Simulation summary

Sn₂S₃Te, P_S (site 2 of 3) in a sheet, 1 in 18
functional: r2SCAN+SOC
remark: doubtful: it includes the strain energy of another functional's geometry
ΔE_sub: 1.77 eV

Ti₃Al₇ [P1̄, #2], neutral V_Al (site 1 of 4), 30-atom cell, Al-rich
functional: PBEsol
formation energy E_f: 1.86 eV

Cd3Zn4Te7 [P1], Bi substituting for Te (site 3 of 7), 1 in 14
functional: r2SCAN+D4
remark: doubtful: it includes the strain energy of another functional's geometry
ΔE_sub: 2.02 eV

BaMnP₂Se₈ [P3̄, #147]
functional: PBEsol
magnetic moment: 0.25 μ_B/atom

Sc₂Cu₂In [P4/mbm, #127]
functional: AM05
near-Fermi-level density of states (DOS, window half-width ≈ 0.2 eV): 0.775 states/eV per atom

Cd₄HgTe₅(010) [Cm, #8], 4.6 Å film
functional: HSE06
γ_surf: 0.17 J/m2

MnFe₂Ga(110) [Fm3̄m, #225], 7.9 Å film
functional: HSE06
remark: not the ground state; doubtful
work function: 4.56 eV

fluorite-type PtAl2 [Fm-3m], Pd substituting for Pt, 1 in 8
functional: r2SCAN
a-axis lattice constant: 5.901 angstrom
average bond length at the dopant site (8 nearest neighbors): 2.565 angstrom
lattice volume change on a per-atom basis: 0.013 %